First-principles data

DFT-PBEsol predicts that stannite copper zinc silicon sulfide (+1.6% biaxial strain in (110), no Poisson relaxation) has a threshold energy for strong absorption (10 per micrometer) of 2.465 eV, an optical reflectance for 589 nm light of 28.10 %, a refractive index at 589 nm of 3.236, an imaginary part of the refractive index at 589 nm of 0.243, a refractive index at 193 nm of 2.521 and an imaginary part of the refractive index at 193 nm of 1.949. DFT-PBEsol gives chalcopyrite-type CuPN2 a threshold energy for strong absorption (10 per micrometer) of 3.030 eV, an optical reflectance for 589 nm light of 23.18 %, a refractive index at 589 nm of 2.857, an imaginary part of the refractive index at 589 nm of 0.014, a refractive index at 193 nm of 2.259 and an imaginary part of the refractive index at 193 nm of 0.838. In the lab, unstrained AgInSe2 (chalcopyrite, I-42d) shows a refractive index of 2.62 (at 10600 nm). GW (G0W0@HSE06) predicts that chalcopyrite AgInSe2 [I-42d] (+2.4% uniaxial strain along [001], other dimensions held) has a threshold energy for strong absorption (10 per micrometer) of 2.242 eV, an optical reflectance for 589 nm light of 24.13 %, a refractive index at 589 nm of 2.869, an imaginary part of the refractive index at 589 nm of 0.398, a refractive index at 193 nm of 2.325 and an imaginary part of the refractive index at 193 nm of 1.438. DFT-PBEsol gives Mg2Hg3S5 [I-4m2] a threshold energy for strong absorption (10 per micrometer) of 2.189 eV, an optical reflectance for 589 nm light of 25.09 %, a refractive index at 589 nm of 2.944, an imaginary part of the refractive index at 589 nm of 0.407, a refractive index at 193 nm of 2.305 and an imaginary part of the refractive index at 193 nm of 1.874. DFT-HSE06 predicts that MgGeP2 [I-42d] (+1% biaxial strain in the (001) plane) has a threshold energy for strong absorption (10 per micrometer) of 3.036 eV, an optical reflectance for 589 nm light of 25.80 %, a refractive index at 589 nm of 3.064, an imaginary part of the refractive index at 589 nm of 0.000, a refractive index at 193 nm of 2.149 and an imaginary part of the refractive index at 193 nm of 2.401. rVV10 gives CS14 [R-3m] a threshold energy for strong absorption (10 per micrometer) of 2.409 eV, an optical reflectance for 589 nm light of 24.95 %, a refractive index at 589 nm of 2.996, an imaginary part of the refractive index at 589 nm of 0.003, a refractive index at 193 nm of 2.115 and an imaginary part of the refractive index at 193 nm of 0.793. DFT-PBEsol predicts that calcium tin oxide (CaSnO3) [P4/mbm] has a threshold energy for strong absorption (10 per micrometer) of 3.763 eV, an optical reflectance for 589 nm light of 14.29 %, a refractive index at 589 nm of 2.215, an imaginary part of the refractive index at 589 nm of 0.000, a refractive index at 193 nm of 2.442 and an imaginary part of the refractive index at 193 nm of 1.190. In experiments on SeO2 (P42/mbc), the refractive index is 1.76 (at 589 nm). B3LYP gives selenium(IV) oxide (SeO2) [P42/mbc] a threshold energy for strong absorption (10 per micrometer) of 5.762 eV, an optical reflectance for 589 nm light of 10.86 %, a refractive index at 589 nm of 1.983, an imaginary part of the refractive index at 589 nm of 0.000, a refractive index at 193 nm of 2.878 and an imaginary part of the refractive index at 193 nm of 0.853. DFT-HSE06 gives ScGa2AlN4 [Pmm2] a threshold energy for strong absorption (10 per micrometer) of 4.753 eV, an optical reflectance for 589 nm light of 14.80 %, a refractive index at 589 nm of 2.251, an imaginary part of the refractive index at 589 nm of 0.000, a refractive index at 193 nm of 2.962 and an imaginary part of the refractive index at 193 nm of 0.861. r2SCAN50 predicts that Y2Ga4ScAlN8 [Amm2] has a threshold energy for strong absorption (10 per micrometer) of 6.337 eV, an optical reflectance for 589 nm light of 12.89 %, a refractive index at 589 nm of 2.121, an imaginary part of the refractive index at 589 nm of 0.000, a refractive index at 193 nm of 2.703 and an imaginary part of the refractive index at 193 nm of 0.175. r2SCAN+D4 predicts that wurtz-stannite Cu2CdSiSe4 has a threshold energy for strong absorption (10 per micrometer) of 2.413 eV, an optical reflectance for 589 nm light of 27.86 %, a refractive index at 589 nm of 3.211, an imaginary part of the refractive index at 589 nm of 0.268, a refractive index at 193 nm of 2.216 and an imaginary part of the refractive index at 193 nm of 1.825. DFT-PBEsol predicts that MgZnGeO4 [Cm] has a threshold energy for strong absorption (10 per micrometer) of 3.880 eV, an optical reflectance for 589 nm light of 12.60 %, a refractive index at 589 nm of 2.099, an imaginary part of the refractive index at 589 nm of 0.059, a refractive index at 193 nm of 2.248 and an imaginary part of the refractive index at 193 nm of 0.568. DFT-r2SCAN gives cubic antiperovskite Ca3GeO [Pm-3m] (+1% biaxial strain in the (001) plane) a threshold energy for strong absorption (10 per micrometer) of 1.115 eV, an optical reflectance for 589 nm light of 35.16 %, a refractive index at 589 nm of 3.333, an imaginary part of the refractive index at 589 nm of 1.336, a refractive index at 193 nm of 1.169 and an imaginary part of the refractive index at 193 nm of 1.427. DFT-PBEsol predicts that Ag2HgSiS4 [Pmn21] ((001) in-plane biaxial strain of -4.5%) has a threshold energy for strong absorption (10 per micrometer) of 2.052 eV, an optical reflectance for 589 nm light of 29.46 %, a refractive index at 589 nm of 3.285, an imaginary part of the refractive index at 589 nm of 0.517, a refractive index at 193 nm of 2.014 and an imaginary part of the refractive index at 193 nm of 1.692. DFT (LDA) predicts that Na2HCl [P4/mmm] has a threshold energy for strong absorption (10 per micrometer) of 3.898 eV, an optical reflectance for 589 nm light of 8.619 %, a refractive index at 589 nm of 1.831, an imaginary part of the refractive index at 589 nm of 0.000, a refractive index at 193 nm of 1.250 and an imaginary part of the refractive index at 193 nm of 0.817. mTASK predicts that Ba3SnO4 [Amm2] has a threshold energy for strong absorption (10 per micrometer) of 3.941 eV, an optical reflectance for 589 nm light of 11.25 %, a refractive index at 589 nm of 2.009, an imaginary part of the refractive index at 589 nm of 0.000, a refractive index at 193 nm of 1.975 and an imaginary part of the refractive index at 193 nm of 0.637. DFT-PBEsol gives ScSiO [R-3m] (in the unit cell of YSiO) a threshold energy for strong absorption (10 per micrometer) of 1.232 eV, an optical reflectance for 589 nm light of 40.60 %, a refractive index at 589 nm of 4.075, an imaginary part of the refractive index at 589 nm of 1.298, a refractive index at 193 nm of 1.479 and an imaginary part of the refractive index at 193 nm of 2.154. DFT-HSE06 gives Li4CdN2 [C2/m] ((0001) in-plane biaxial strain of +2.4%) a threshold energy for strong absorption (10 per micrometer) of 2.878 eV, an optical reflectance for 589 nm light of 20.77 %, a refractive index at 589 nm of 2.674, a refractive index at 193 nm of 1.617 and an imaginary part of the refractive index at 193 nm of 1.522. Experiment gives Mg2SiO4 (Imma) a refractive index of 1.702 (β, polycrystal, at 589 nm, mean index, very fine-grained pseudo-isotropic sample). DFT-HSE06 gives β-magnesium orthosilicate a threshold energy for strong absorption (10 per micrometer) of 8.066 eV, an optical reflectance for 589 nm light of 5.771 %, a refractive index at 589 nm of 1.632, an imaginary part of the refractive index at 589 nm of 0.000, a refractive index at 193 nm of 1.791 and an imaginary part of the refractive index at 193 nm of 0.000. r2SCAN50 gives Ca2CdZnSe4 [Fmm2] a threshold energy for strong absorption (10 per micrometer) of 5.262 eV, an optical reflectance for 589 nm light of 10.93 %, a refractive index at 589 nm of 1.988, an imaginary part of the refractive index at 589 nm of 0.000, a refractive index at 193 nm of 2.878 and an imaginary part of the refractive index at 193 nm of 0.483. Experimentally, Li3PO4 (phase not stated) has a refractive index of 1.55 (at 589 nm, least principal value). DFT-r2SCAN gives trilithium phosphate (Li3PO4) [P-43m] a threshold energy for strong absorption (10 per micrometer) of 7.713 eV, an optical reflectance for 589 nm light of 5.188 %, a refractive index at 589 nm of 1.590, an imaginary part of the refractive index at 589 nm of 0.000, a refractive index at 193 nm of 1.764 and an imaginary part of the refractive index at 193 nm of 0.000. evGW0@r2SCAN predicts that ordered W0.75Mo0.25O3 [I4mm] (-2.4% [100] uniaxial strain) has a threshold energy for strong absorption (10 per micrometer) of 2.546 eV, an optical reflectance for 589 nm light of 21.05 %, a refractive index at 589 nm of 2.695, a refractive index at 193 nm of 1.411 and an imaginary part of the refractive index at 193 nm of 1.574. DFT-HSE06 predicts that ordered Cd0.8Zn0.2S [I-4m2] has a threshold energy for strong absorption (10 per micrometer) of 3.550 eV, an optical reflectance for 589 nm light of 17.58 %, a refractive index at 589 nm of 2.444, a refractive index at 193 nm of 3.017 and an imaginary part of the refractive index at 193 nm of 1.200. Experimentally, unstrained SiC (α, 6H, P63mc) has a refractive index of 2.67. HLE17 gives 6H-silicon carbide [P63mc] ([1-100]–[11-20] shear strain: +2.25%) a threshold energy for strong absorption (10 per micrometer) of 5.369 eV, an optical reflectance for 589 nm light of 19.12 %, a refractive index at 589 nm of 2.554, an imaginary part of the refractive index at 589 nm of 0.000, a refractive index at 193 nm of 3.961 and an imaginary part of the refractive index at 193 nm of 0.893.